Crystal, Symmetry, System, Method, Surface energy per unit area [J/m2]
wolframite-type MoNiO₄, "P2/c, no. 13", (120) surface, r²SCAN, 0.9